alpha-FeSi₂, +0.75% [100] uniaxial strain by PBE => wavenumber of the lowest-lying optical phonon at the Brillouin zone centre (negative if imaginary) 220.2 cm^-1
ScHfMo₂Ga₂ (Amm2) by PET-OMAD-S (machine-learned potential) => wavenumber of the lowest-lying optical phonon at the Brillouin zone centre (negative if imaginary) 69.79 cm^-1
Fe₆CoPt (P4/mmm) by EAM (force field) => wavenumber of the lowest-lying optical phonon at the Brillouin zone centre (negative if imaginary) 102.1 cm^-1
InGa₃Se₂S₂ (P3m1) by PET-OMAD-S+D3(BJ) (machine-learned potential) => wavenumber of the lowest-lying optical phonon at the Brillouin zone centre (negative if imaginary) 24.12 cm^-1
Ba2HfZrSe6 (P-3m1) by SevenNet-l3i5 (machine-learned potential) => wavenumber of the lowest-lying optical phonon at the Brillouin zone centre (negative if imaginary) -41.53 cm^-1
Rb₂SnO₂ (P2₁2₁2₁), -1.5% biaxial strain parallel to (001), zero out-of-plane strain by PET-OMat-S+D3(BJ) (machine-learned potential) => wavenumber of the lowest-lying optical phonon at the Brillouin zone centre (negative if imaginary) 35.92 cm^-1
In₂GaAlO₆ (P6̄m2), -1.5% equibiaxial strain in (0001) by PBE => wavenumber of the lowest-lying optical phonon at the Brillouin zone centre (negative if imaginary) 84.41 cm^-1, mean high-frequency relative permittivity 4.222, long-wavelength refractive index n_∞ averaged over polarisation directions 2.055, birefringence n_∥ − n_⊥ relative to the optic axis -0.012
InN, +1.5% [0001] uniaxial strain by vdW-DF-cx => wavenumber of the lowest-lying optical phonon at the Brillouin zone centre (negative if imaginary) 80.41 cm^-1
AgAu₃O₂ (R3̄m) by PBEsol => wavenumber of the lowest-lying optical phonon at the Brillouin zone centre (negative if imaginary) 60.40 cm^-1
RuPdNiSi6 (P3m1) by MACE-MPA-0 (machine-learned potential) => wavenumber of the lowest-lying optical phonon at the Brillouin zone centre (negative if imaginary) 37.67 cm^-1
Hf2WTaO8 (Cmmm) by PET-OMat-S (machine-learned potential) => wavenumber of the lowest-lying optical phonon at the Brillouin zone centre (negative if imaginary) 80.39 cm^-1
HgAlInO₂Se₂ (C2) by PBE => wavenumber of the lowest-lying optical phonon at the Brillouin zone centre (negative if imaginary) -37.25 cm^-1